First-principles data

The (11-20) face of Ti2V2CN3 (R-3m) (film 5.9 angstroms in thickness) was studied in LDA, where its workfunction equals 4.1 eV.
Within LDA, the (100) face of Mg8In3 (C2/m) (film 9.6 angstroms in thickness) is found to have a workfunction of 3.3 eV.
The (10-10) face of CuS2 (R-3m) (film 8.4 angstroms in thickness) was studied in SOGGA (remark: doubtful: the cells may differ in a second way, such as a distortion that only some of them made, so their differences needn't come from the stated change), where its workfunction equals 5.3 eV.
Within WC, the (001) surface of Mg8Ga (I4/mmm) (8.8 Å film) is found to have a workfunction of 3.1 eV.